[MS2] PtCoSi₄ [R3̄m] (remark: doubtful: it includes the strain energy of another functional's geometry): E_f = -0.3 eV/atom